Simulation summary

HISS run on FeSb2O6, (100) film, about 9 Å thick, with S for the outermost O (remark: doubtful: this k-mesh is coarse for a metal) finished: electron affinity = 6.17 eV
AM05 run on monoclinic GeO₂ (C2/m, #12), (001) surface, 6.0 Å thick layer finished: electron affinity = 5.35 eV
HISS run on monoclinic ordered In₀.₈Ga₀.₂P₀.₂As₀.₈ (Cm, #8), (010) surface, 6.3 Å thick layer finished: electron affinity = 4.42 eV
r2SCAN run on orthorhombic TaLaN₂O (Pbcm, #57), (010) surface, 8.4 Å thick layer finished: electron affinity = 3.14 eV
rVV10 run on Sb4STe5 (Cm), sheet, 2 layers (remark: doubtful) finished: electron affinity = 4.52 eV
HSE06 run on rhombohedral HfLa₂MgO₆ (R3̄, #148), (112̄0) surface, 8.6 Å thick layer finished: electron affinity = 1.62 eV
mBEEF run on monoclinic HfO2 (P21/c), (100) surface, 15.1 Å film finished: electron affinity = 3.51 eV; vs measured: HfO2 (phase not stated): electron affinity 2.7 eV
HSE12s run on RbNaCdO2 (C2/c), (001) surface, 9.6 Å film finished: electron affinity = 1.62 eV
HISS run on rhombohedral CaSrNI (R3̄m, #166), (112̄0) surface, 3.9 Å thick layer finished: electron affinity = 1.62 eV
vdW-DF-C09 run on monoclinic ordered SnS₀.₅Se₁.₅ (P2/m, #10), atomically thin sheet, 2 layers thick finished: electron affinity = 5.36 eV
r2SCAN run on orthorhombic SnAg₂Se₃ (Cmc2₁, #36), (010) surface, 7.3 Å thick layer finished: electron affinity = 4.56 eV
EV93 run on Gd2O2Te (I4/mmm), (101) surface, 3.7 Å film finished: electron affinity = 1.65 eV
r2SCAN+rVV10+SOC run on orthorhombic AgYSe₂ (P2₁2₁2₁, #19), (001) surface, 20.4 Å thick layer finished: electron affinity = 4.46 eV
HSE06 run on Hg2ZnTe3 (P3m1), (11-20) surface, 4.5 Å film finished: electron affinity = 3.35 eV
r2SCAN+D3(BJ) run on tetragonal CaCl₂, (101) surface, 13.9 Å thick layer finished: electron affinity = 1.80 eV
PBEsol run on Mg2Cr2O7 (C2/m), (110) surface, 14.8 Å film finished: electron affinity = 4.53 eV
r2SCAN run on orthorhombic ordered AgCl₀.₅Br₀.₅ (Fmm2, #42), (010) surface, 11.8 Å thick layer finished: electron affinity = 4.26 eV
PBEsol+D3(BJ) run on monoclinic BaTeO₄ (P2₁/c, #14), (001) surface, 6.8 Å thick layer finished: electron affinity = 2.73 eV
HSE06 run on ZnSr₂O₂I₂, N(O) in a sheet, site fraction 1/8 finished: electron affinity = 4.58 eV
SOGGA run on monoclinic HfCu₂S₃ (C2/m, #12), (110) surface, 10.8 Å thick layer finished: electron affinity = 4.44 eV
r2SCAN+rVV10 run on monoclinic TaTiO₄ (P2/c, #13), (001) surface, 5.0 Å thick layer finished: electron affinity = 4.10 eV
r2SCAN+rVV10 run on cubic AlNaFr₂Cl₆ (Fm3̄m, #225), (110) surface, 14.6 Å thick layer finished: electron affinity = 2.42 eV
HSE06 run on monoclinic KGeF₂Cl (P2₁/m, #11), (010) surface, 5.9 Å thick layer finished: electron affinity = 1.62 eV
PBEsol run on 2H-BaNiO3 (P63/mmc), (11-20) surface, 11.2 Å film finished: electron affinity = 4.16 eV
HSE06 run on monoclinic Al₂InAs₃ (Cc, #9), (010) surface, 6.2 Å thick layer finished: electron affinity = 4.52 eV
r2SCAN run on orthorhombic YBaNO (Pca2₁, #29), (100) surface, 10.7 Å thick layer finished: electron affinity = 1.24 eV
LDA run on AlSCl (P3m1), sheet, 2 layers (remark: doubtful) finished: electron affinity = 5.86 eV
r2SCAN+rVV10 run on monoclinic ordered WS₀.₅Te₁.₅ (Pm, #6), atomically thin sheet, 1L (remark: doubtful) finished: electron affinity = 4.82 eV
r2SCAN run on NiTa2F12 (P-1), sheet, 2 layers finished: electron affinity = 4.96 eV
LDA run on monoclinic AgCsTeS₃ (P2₁/c, #14), (001) surface, 4.1 Å thick layer finished: electron affinity = 3.71 eV
r2SCAN run on orthorhombic NaO (Cmce, #64), (110) surface, 4.3 Å thick layer finished: electron affinity = 0.93 eV
HSE06 run on orthorhombic SnMgSr (Pnma, #62), (001) surface, 13.1 Å thick layer finished: electron affinity = 2.07 eV